Calculated properties

[r2SCAN+D3(BJ)-ATM] triclinic C5H4N2O3S2 (P-1, No. 2): computed E_g (direct) = 2.568 eV
[MGGAC] triclinic C10H12O8 (P-1, No. 2): computed E_g (direct) = 3.609 eV
[DFT-HSE06] hexagonal Ba2CuAgSb2 (P-6m2, No. 187), uniaxial [11-20] strain of -2%: computed E_g (direct) = 0.797 eV, strain-induced change in total energy = 3.347 meV per atom, stress along the uniaxial loading direction (positive for tension) = -1.856 GPa
[DFT (LDA)] alpha-AgSbS2 (C2/c), started as C2: computed E_g (direct) = 0.952 eV [lab value: band gap = 1.7 eV (miargyrite)]
[M11] monoclinic Ba2Ge2AsP3 (C2, No. 5), uniaxial strain ∥ [001]: +1.6%, transverse dimensions constant: computed E_g (direct) = 5.121 eV
[HSE06+D3(BJ)] triclinic C4H6N4O3Se2 (P-1, No. 2), (100) biaxial strain, ε = -2.4%: computed E_g (direct) = 4.269 eV
[HSE06+D3] triclinic C4H4Cl2 (P-1, No. 2): computed E_g (direct) = 3.908 eV, directionally averaged hole effective mass (harmonic mean) = 3.345 m_e
[M06-SX] tetragonal BaSe2S (P-421m, No. 113): computed E_g (direct) = 2.415 eV